GaScO3 (R32, rhombohedral), biaxially strained by -2.4% in the (0001) plane by DFT (PBE) → average volume per atom 11 Å^3/atom
Ba3N (P63/mcm, hexagonal), ε = +1% along [0001], all other strain components zero by DFT (PBE) → density of states within about 0.2 eV of the Fermi energy 0.781 states/eV per atom, strain energy 0.614 meV per atom, uniaxial stress (tension positive) 0.501 GPa